DFT results

PbHg3S4 [No. 121] / DFT-r2SCAN / average volume per atom 28.2 Å³ per atom